First-principles data

With DFT-r2SCAN, we obtain for non-polar orthorhombic (Pbcn) HfO2 with Ce on 6.25% of the cation sites, with the dopants filling adjacent cation planes in turn, normal to the polar phase's c axis (Hf30Ce2O64 supercell, zero stress) (remark: not checked against measurements) an energy referenced to the polar Pca21 structure of 21.1 meV per formula unit. With DFT (LDA), we obtain for Hf0.5Zr0.5O2 in the tetragonal P42/nmc structure with Y replacing 6.25% of the cations and F replacing 3.12% of the anions (σ = 0, single SQS configuration, Hf15Zr15Y2O62F2) (remark: the same calculation in r2SCAN+rVV10 missed its lab check) an energy referenced to the polar Pca21 structure of 33.7 meV per formula unit. With HSE06 on r²SCAN+rVV10 geometries, we obtain for Sc-Nb co-doped Pbcn HfO2 (12.5 cat.% Sc, 12.5 cat.% Nb) (σ = 0, single SQS configuration, Hf24Sc4Nb4O64) (remark: not checked against measurements) an energy referenced to the polar Pca21 structure of -30.9 meV per formula unit. With DFT-PBEsol, we obtain for indium-doped tetragonal ZrO2 (space group P42/nmc) with In on 12.5% of its cation sites and compensating vacancies on 3.12% of its O sites (σ = 0, single SQS configuration, Zr28In4O62) (remark: the same calculation in r2SCAN+rVV10 missed its lab check) an energy referenced to the polar Pca21 structure of -8.7 meV per formula unit. Calculations on antipolar orthorhombic (Pbca) HfO2 with Ca on 3.12% of cation sites, compensating vacancies on 1.56% and uncompensated vacancies on 1.56% of O sites (σ = 0, single SQS configuration, Hf31CaO62) with r²SCAN+rVV10 (remark: not checked against measurements) yield an energy referenced to the polar Pca21 structure of -15.9 meV per formula unit. Calculations on Hf0.5Zr0.5O2 in the orthorhombic Pbcn structure with 12.5% Sn substitution on the cation sublattice (σ = 0, single SQS configuration, Hf14Zr14Sn4O64) with DFT-PBEsol (remark: not checked against measurements) yield an energy referenced to the polar Pca21 structure of 41.4 meV per formula unit. With DFT-PBEsol, we obtain for Mn:HfO2 in the antipolar Pbca phase, 3.12 cation% Mn, with compensating V_O on 1.56% of O sites (σ = 0, single SQS configuration, Hf31MnO63) (remark: not checked against measurements) an energy referenced to the polar Pca21 structure of -13.3 meV per formula unit. Calculations on the antipolar Pbca phase of ZrO2 with 12.5% of the cations replaced by Gd, another 6.25% by Ge and 3.12% of the O atoms removed for charge compensation (σ = 0, single SQS configuration, Zr26Gd4Ge2O62) with r²SCAN+rVV10 (remark: not checked against measurements; the polar phase is strongly distorted) yield an energy referenced to the polar Pca21 structure of 4.8 meV per formula unit. With HSE06 on r²SCAN+rVV10 geometries, we obtain for antipolar orthorhombic (Pbca) HfO2 with Sc on 3.12% of the cation sites and Ta on 3.12% of the cation sites (stress-free, one quasi-random Hf30ScTaO64 cell) (remark: not checked against measurements) an energy referenced to the polar Pca21 structure of -13.0 meV per formula unit. Calculations on the tetragonal polymorph of HfO2 (P42/nmc) with tin replacing 6.25% of the host cations (σ = 0, single SQS configuration, Hf30Sn2O64) with DFT (LDA) (remark: the same calculation in r2SCAN+rVV10 missed its lab check) yield an energy referenced to the polar Pca21 structure of 63.0 meV per formula unit. With HSE06 on r²SCAN+rVV10 geometries, we obtain for the antipolar Pbca phase of HfO2 with 6.25% of the cations replaced by Y, another 6.25% by Sc and 3.12% of the O atoms removed for charge compensation (σ = 0, single SQS configuration, Hf28Y2Sc2O62) (remark: not checked against measurements) an energy referenced to the polar Pca21 structure of -5.6 meV per formula unit. With DFT-PBEsol, we obtain for Sm:ZrO2 in the antipolar Pbca phase, 12.5 cation% Sm, with compensating V_O on 3.12% of O sites (σ = 0, single SQS configuration, Zr28Sm4O62) (remark: not checked against measurements; a more distorted form of the stress-free polar phase is lower) an energy referenced to the polar Pca21 structure of -12.3 meV per formula unit. Calculations on In-Nb co-doped Pbcn HfO2 (6.25 cat.% In, 6.25 cat.% Nb) (σ = 0, single SQS configuration, Hf28In2Nb2O64) with DFT-r2SCAN (remark: not checked against measurements) yield an energy referenced to the polar Pca21 structure of 5.7 meV per formula unit. With DFT-r2SCAN, we obtain for antipolar o-HfO2 (Pbca) with Ce substituted at 6.25% of the cation sites (σ = 0, single SQS configuration, Hf30Ce2O64) (remark: not checked against measurements) an energy referenced to the polar Pca21 structure of -11.1 meV per formula unit. With DFT-PBEsol, we obtain for monoclinic (P21/c) ZrO2 with Y on 12.5% of the cation sites, Ce on 6.25% of the cation sites and compensating vacancies on 3.12% of the O sites (stress-free, one quasi-random Zr26Y4Ce2O62 cell) (remark: not checked against measurements; the polar phase is strongly distorted) an energy referenced to the polar Pca21 structure of -8.2 meV per formula unit. With DFT (LDA), we obtain for monoclinic (P21/c) ZrO2 with Ce on 12.5% of the cation sites, with the dopants clustered on neighbouring sites (stress-free, Zr28Ce4O64 cell) (remark: not checked against measurements) an energy referenced to the polar Pca21 structure of -10.7 meV per formula unit. With HSE06 on r²SCAN+rVV10 geometries, we obtain for non-polar orthorhombic (Pbcn) HfO2 with uncompensated vacancies on 4.69% of the O sites (Hf32O61 supercell, zero stress) (remark: not checked against measurements) an energy referenced to the polar Pca21 structure of 38.1 meV per formula unit. With DFT-PBEsol, we obtain for aluminum–germanium co-doped tetragonal Hf0.5Zr0.5O2 (P42/nmc), on 6.25% and 3.12% of cation sites respectively, with 1.56% of O sites vacant as compensation (σ = 0, single SQS configuration, Zr15Hf14Al2GeO63) (remark: the same calculation in r2SCAN+rVV10 missed its lab check; the tetragonal cell is distorted, and is tetragonal only on average) an energy referenced to the polar Pca21 structure of -16.8 meV per formula unit. With DFT-r2SCAN, we obtain for monoclinic (P21/c) ZrO2 with Er on 6.25% of the cation sites and compensating vacancies on 1.56% of the O sites (stress-free, one quasi-random Zr30Er2O63 cell) (remark: not checked against measurements) an energy referenced to the polar Pca21 structure of -43.5 meV per formula unit. With DFT (LDA), we obtain for Hf0.5Zr0.5O2:Ga,Ta (3.12 and 3.12 cat%, respectively) in the monoclinic P21/c phase (σ = 0, single SQS configuration, Hf15Zr15GaTaO64) (remark: not checked against measurements) an energy referenced to the polar Pca21 structure of -44.0 meV per formula unit. Calculations on m-phase Hf0.5Zr0.5O2 (P21/c) with a carbon content of 3.12% of all cations (σ = 0, single SQS configuration, Zr16Hf15CO64) with DFT-PBEsol (remark: not checked against measurements) yield an energy referenced to the polar Pca21 structure of -57.5 meV per formula unit. With HSE06 on r²SCAN+rVV10 geometries, we obtain for t-phase ZrO2 (space group P42/nmc) with 12.5 cation% Lu and 12.5 cation% Nb (σ = 0, single SQS configuration, Zr24Lu4Nb4O64) (remark: the same calculation in r2SCAN+rVV10 missed its lab check) an energy referenced to the polar Pca21 structure of -8.8 meV per formula unit. Calculations on antipolar o-HfO2 (Pbca) with Te substituted at 12.5% of the cation sites (σ = 0, single SQS configuration, Hf28Te4O64) with r²SCAN+rVV10 (remark: not checked against measurements) yield an energy referenced to the polar Pca21 structure of 8.6 meV per formula unit. With DFT-PBEsol, we obtain for antipolar orthorhombic (Pbca) HfO2 with Al on 12.5% of the cation sites and compensating vacancies on 3.12% of the O sites, with the dopants filling adjacent cation planes in turn, normal to the polar phase's b axis (Hf28Al4O62 supercell, zero stress) (remark: not checked against measurements) an energy referenced to the polar Pca21 structure of 5.5 meV per formula unit. With r²SCAN+rVV10, we obtain for chromium-doped tetragonal ZrO2 (space group P42/nmc) with Cr on 12.5% of its cation sites and compensating vacancies on 3.12% of its O sites (σ = 0, single SQS configuration, Zr28Cr4O62) (remark: this method missed its lab check; the tetragonal cell is distorted, and is tetragonal only on average) an energy referenced to the polar Pca21 structure of -21.3 meV per formula unit. With r²SCAN+rVV10, we obtain for antipolar orthorhombic (Pbca) Hf0.5Zr0.5O2 with Lu on 12.5% of the cation sites and Nb on 12.5% of the cation sites (stress-free, one quasi-random Hf12Zr12Lu4Nb4O64 cell) (remark: not checked against measurements) an energy referenced to the polar Pca21 structure of -15.5 meV per formula unit. With r²SCAN+rVV10, we obtain for HfO2:Ta,N (Pbcn, Ta cation fraction 12.5%, N anion fraction 6.25%) (σ = 0, single SQS configuration, Hf28Ta4O60N4) (remark: not checked against measurements) an energy referenced to the polar Pca21 structure of 51.2 meV per formula unit. With HSE06 on r²SCAN+rVV10 geometries, we obtain for Ta-doped m-HfO2 (space group P21/c), 12.5% Ta and 3.12% charge-compensating vacancies on the cation sites (σ = 0, single SQS configuration, Hf27Ta4O64) (remark: not checked against measurements) an energy referenced to the polar Pca21 structure of -75.5 meV per formula unit. With r²SCAN+rVV10, we obtain for antipolar o-HfO2 (Pbca) with Si substituted at 9.38% of the cation sites (σ = 0, single SQS configuration, Hf29Si3O64) (remark: not checked against measurements; the polar phase is strongly distorted) an energy referenced to the polar Pca21 structure of 35.6 meV per formula unit. Calculations on tetragonal (P42/nmc) Hf0.5Zr0.5O2 with Sc on 12.5% of the cation sites and compensating vacancies on 3.12% of the O sites (stress-free, one quasi-random Hf14Zr14Sc4O62 cell) with DFT-r2SCAN (remark: the same calculation in r2SCAN+rVV10 missed its lab check; the tetragonal cell has distorted in this method) yield an energy referenced to the polar Pca21 structure of 7.1 meV per formula unit. Calculations on Yb:ZrO2 in the antipolar Pbca phase, 12.5 cation% Yb, with compensating V_O on 3.12% of O sites (σ = 0, single SQS configuration, Zr28Yb4O62) with r²SCAN+rVV10 (remark: not checked against measurements) yield an energy referenced to the polar Pca21 structure of -10.8 meV per formula unit. With HSE06 on r²SCAN+rVV10 geometries, we obtain for HfO2:V,N (antipolar Pbca, V = 6.25% of cations, N = 3.12% of anions) (σ = 0, single SQS configuration, Hf30V2O62N2) (remark: not checked against measurements) an energy referenced to the polar Pca21 structure of -0.2 meV per formula unit.